| formula | space group | case | functional | remark | result |
|---|---|---|---|---|---|
| GaP (gallium phosphide) | - | P self-interstitial, net spin 0 μB at charge +1 and 1 μB at charge 0, in a metastable form at charge 0 | HISS | such values missed their lab check | full width at half maximum of the emission band at 0 K for hole capture at charge 0 0.23 eV |
| Pt2Si (diplatinum silicide) | I4/mmm | in tension along [001], other stresses relaxed | r²SCAN | past the first instability in r2SCAN | ε_trans along [100] at ε_axial = +32.5% -6.0 %; ε_trans along [100] at ε_axial = +35% -6.3 %; ε_trans along [100] at ε_axial = +37.5% -6.6 %; ε_trans along [100] at ε_axial = +40% -6.8 %; ε_trans along [100] at ε_axial = +42.5% -7.0 %; ε_trans along [100] at ε_axial = +45% -7.2 % |
| reaction HfCpCl* → Hf(Cp)* + Cl* on Si-terminated HfSi(210) (axes b < c < a) | - | - | rev-vdW-DF2 | - | length of the breaking Hf-Cl bond in the transition state 3.47 angstrom; magnitude of the imaginary vibrational wavenumber at the saddle point, slab kept rigid 57 cm-1; net charge on the adsorbate at the saddle point (Bader partitioning) 0.01 e; ZPE difference between transition state and initial state -0.01 eV |
| β-Si3N4(0001) with 6.0 NH2 and 6.0 NH per nm² | - | etch step (*N)2(*NH)ZrF + HCl(g) → (*N)2ZrClF···*NH2 (HCl adding across the Zr-N back bond (to *NH); Zr in place of the reacting Si atom; the site also has a dative bond to *NH), 1.50 nm² cell | r2SCAN+rVV10 | charges from the smooth valence density | total Bader charge of the atoms that came from the gas (after the step, with any gaseous product gone) -0.25 e |
| amorphous InGaZnO4 | - | In atom (bonded to 5 O; 3.97 Å from the defect) at an O vacancy (charge +2; the missing O was bonded to 1 In and 2 Zn; nearest metals Zn at 2.0 Å, In at 2.2 Å, Zn at 2.4 Å, Ga at 2.7 Å and Ga at 2.7 Å) | r²SCAN | not checked against measurements; a learned potential made the glass; without the cell's charged background, about 0.2 eV higher per unit of positive charge; with the core hole its sign may differ | In 1s BE shift (initial state only) vs. mean In BE of the defect-free film 0.23 eV; initial-state indium 1s core-electron binding energy minus that of the same atom without the defect 0.15 eV |
| subsurface interstitial N under the W(100) surface | - | 1.2 N atoms/nm², most stable site 2.15 to 4.3 Å deep | rev-vdW-DF2 | - | lowest of the three vibrational frequencies of N (host atoms fixed) 429 cm-1; ν_mid(N) (middle of 3 modes, fixed host) 432 cm-1; vibrational wavenumber of N in the frozen host (highest of its three modes) 904 cm-1 |
| amorphous Ga-Zn-O with Ga:Zn = 1:1 | - | O atom (bonded to 2 Ga and 2 Zn; 2.99 Å from the defect) at interstitial H (charge +1; as a hydroxyl; nearest metals Zn at 2.2 Å, Zn at 2.5 Å, Ga at 2.7 Å, Zn at 2.7 Å and Ga at 2.8 Å) | LAK on r2SCAN geometries | such values missed their lab check; a learned potential made the glass; includes a lasting rearrangement of the glass; the sign means little, as η is near 1 | oxygen-17 quadrupolar coupling C_Q -2.77 MHz |
| TiAlN2 | I41/amd | Br bound to the Al vacancy, Br next to 6 N and 3 Ti and 1 Al, one Ti atom moved from its own site to a site of Al, including the vacancy's formation, Br taken from Br2 gas, removed Al referred to the pure element | r²SCAN | not checked against measurements | solution energy E_sol excluding zero-point energy 8.83 eV; E_sol (with ZPE) 8.87 eV |
| amorphous In-Zn-O with In:Zn = 5:1 | - | O atom (bonded to 3 In and 1 Zn; 2.91 Å from the defect) at an O vacancy (charge +2; the missing O was bonded to 3 In; nearest metals In at 2.3 Å, In at 2.5 Å, In at 3.0 Å, In at 3.6 Å and In at 3.7 Å) | HSE06 on r2SCAN geometries | such values missed their lab check; a learned potential made the glass; includes a lasting rearrangement of the glass; the sign means little, as η is near 1 | oxygen-17 quadrupolar coupling C_Q -2.26 MHz |
| ZrSiO4 (zirconium silicate) | I41/amd | vacancy-vacancy pair (V_O–V_O), charge +1, spin 1/2, about C2v symmetry, nucleus: Zr with 7 O at 2.05 to 2.25 Å, 3.7 Å from the atom with the most spin, mean of 2 alike | PBEsol on HSE06 geometries | hardly checked against measurements for such a metal; much of the isotropic part may be the PAW potential's error; the isotropic part is numerically unsure by about 3 MHz; the orbital term is left out, and may be large; the isotropic part lacks core polarization | ⁹¹Zr isotropic hyperfine coupling constant -13.3 MHz |
| In substituting for As near the interface between HfO2 and In-terminated InAs(001) | - | 8.2 Å into the InAs from interface 1, the upper cation-terminated (001) face of InAs against HfO2, at a site bonded to 4 In | r²SCAN | one site in one model; one charge is only metastable; not converged with the cell's size; the same calculation in HSE06 missed its lab check | thermodynamic charge-state transition energy (+2/+1) from the valence band top of InAs -0.19 eV |
| amorphous In-Ga-O with In:Ga = 1:5 | - | O atom (bonded to 3 Ga; 2.93 Å from the defect) at an O vacancy (charge +2; the missing O was bonded to 3 Ga; nearest metals Ga at 2.2 Å, Ga at 2.3 Å, Ga at 2.3 Å, Ga at 3.4 Å and In at 3.4 Å) | LAK on r2SCAN geometries | such values missed their lab check; a learned potential made the glass | oxygen-17 quadrupolar coupling C_Q 3.44 MHz |
| clean (110) surface of GaAs | - | surface As atom (bonded to 3 Ga, and to Ga of the adsorbate; 0.2 Å below the adsorbate-free surface's top heavy atom) beside intact adsorbed GaEt3, coverage 0.74 per nm² | PBEsol ΔSCF on r2SCAN+rVV10 geometries | its lab check passed, but had no case like this; its calibration, in a metal, may not carry over; at best metastable, as a reacted form is lower | As 3d5/2 core-level binding energy (CLBE, from the surface's pre-adsorption vacuum level, aligned to one measured peak) 45.78 eV |
| ordered Hf0.5Zr0.5O2 | Pc | Al-F pair (Al_Hf–F_O), polar orthorhombic phase, Hf and Zr in alternate (001) planes, charge -1, spin 1/2, on the O site with 2 Hf and 1 Zr at a mean 2.11 Å, about C1 symmetry, nucleus: Zr with 7 O at 2.07 to 2.26 Å, 3.52 Å from the atom with the most spin | PBEsol on HSE06 geometries | not checked against measurements | quadrupolar coupling constant of ⁹¹Zr -29.9 MHz |
| interstitial O near the interface of amorphous HfO2 on amorphous InGa3Zn2O8 | - | 1.0 Å into the amorphous InGa3Zn2O8 from interface 2, bonded to 1 Hf + 1 In + 2 O at charge +2, bonded to 2 Hf + 1 In at charge -2 | r²SCAN | one site in one model; the defect moves or rebonds away from this site; not converged with the cell's size; the same calculation in HSE06 missed its lab check | defect effective U parameter centered on charge state -1 -0.92 eV |
| nitrogen substituting for oxygen near the interface of amorphous HfO2 on amorphous SiO2 | - | 0.7 Å into the amorphous HfO2 from interface 1, at a site bonded to 1 Hf + 1 Si | HSE | one site in one model; this method missed its lab check | isotropic hyperfine coupling constant A_iso of the 14N nucleus with the most spin density, charge state +2 37.1 MHz |
| low-cristobalite SiO2(101) carrying 4.9 single (Q³) SiOH groups per 100 Å² | - | reaction O-SiH3* + glycol → O-SiH2(OCH2CH2OH)* + H2 (co-reactant's ligand exchange; following O-H* + SiH3(NiPr2) → O-SiH3* + HNiPr2; the grafted Si is bonded to one O of the surface), 1.63 nm² cell | HSE06-D3(BJ)//r2SCAN+rVV10 with a CCSD(T) cluster correction | r2SCAN+rVV10 missed its lab check on barriers; a higher saddle may lie on the way | forward barrier from the adsorbed state 1.75 eV; E(TS) − E(separated reactants) 0.76 eV; Ea,rev (from adsorbed products) 2.30 eV |
| nitrogen substituting for oxygen near the interface of amorphous SiO2 on amorphous InGaZnO4 | - | 1.1 Å into the amorphous InGaZnO4 from interface 2 | TASK | one site in one model; one charge is only metastable; the defect moves or rebonds away from this site; includes a wider rearrangement of the stack; an unsure charge correction; the same calculation in HSE06 missed its lab check | (+4/+3) charge transition level above the VBM of amorphous InGaZnO4 3.55 eV |
| amorphous In-Ga-Zn-O (In:Ga:Zn = 1:1:2) | - | O atom (bonded to 1 In, 1 Ga and 1 Zn; 3.75 Å from the defect) at interstitial H (charge -1; as H on metal; nearest metals Ga at 1.7 Å, Zn at 1.8 Å, Zn at 2.3 Å, Ga at 2.4 Å and Ga at 3.5 Å) | r²SCAN | not checked against measurements; a learned potential made the glass; usually not the lowest form at this charge; without the cell's charged background, about 0.2 eV higher per unit of positive charge; with the core hole its sign may differ | O 1s BE shift (initial state only) vs. mean O BE of the defect-free film -0.29 eV; initial-state oxygen 1s core-electron binding energy minus that of the same atom without the defect 0.08 eV |
| amorphous In-Zn oxide (In:Zn = 1:5) | - | In atom (with a share of the trapped electrons; neighbours O at 2.13, 2.14 and 2.15 Å; nearest metal Zn at 2.50 Å; 3.14 Å from the defect) at interstitial H (charge -1; as a hydroxyl; nearest metals Zn at 2.5 Å, Zn at 2.6 Å, Zn at 2.6 Å, Zn at 2.7 Å and In at 2.7 Å) | LAK ΔSCF on r2SCAN geometries | not checked against measurements; a learned potential made the glass; it may ionize in a larger cell; metals trap two of the electrons, and in HSE06 such forms are almost never as stable as charge +1; includes a lasting rearrangement of the glass; without the cell's charged background, about 0.2 eV higher per unit of positive charge | In 3d XPS binding energy shift vs. the mean over In atoms in the defect-free film -0.48 eV |
| hydrogen-free a-SiOC containing 9 at.% carbon (Si42C10O64 cell) | - | reaction Si-O + HBr → Si-Br + H-O of one molecule with one Si-O bond, at one 1.66 Å bond picked as typical, with the attacked Si bonded to 3 O and 1 C, and the leaving O to 2 Si at an angle of 129° to the bond | PBE0-D3(BJ) on r2SCAN+rVV10 geometries | the glass is a bond-switching model | theoretical supercell bandgap at the Γ point prior to insertion of the molecule 7.16 eV; theoretical supercell band gap at Γ with the unreacted molecule nearby 6.87 eV |
| initial complex formed between CuCl and SiHCl in the gas phase en route to the insertion product Cu(SiHCl2) | - | singlet | ωB97X-D3(BJ) | - | scissile Cu–Cl bond distance 2.10 angstrom; Mayer bond index of the Cu-Cl bond that the reaction cleaves 0.99; distance between the Cu and Si atoms that become bonded in the reaction 2.17 angstrom; Mayer bond index of the Cu-Si bond that the reaction creates 1.05; distance between the Si and Cl atoms that become bonded in the reaction 4.27 angstrom; Mayer bond index of the Si-Cl bond that the reaction creates 0.07 |
| Pt | Fm-3m | solute Co on the (111) surface, unreconstructed, with the B step (close-packed, with a triangular microfacet), on the vicinal (332) surface with terraces 12.8 Å wide, one Co per 8.3 Å of step, with Co in place of a step-edge Pt atom | GGA-PBEsol | converged only to about 0.04 eV | work-function shift Δφ with respect to the clean surface 0.01 eV |
| Ru2Al3 | I4/mmm | vacancy-mediated Cu diffusion, on Ru's site, paired with a vacancy of Ru | r²SCAN | not checked against measurements | impurity–vacancy binding energy (positive if attractive) 0.34 eV |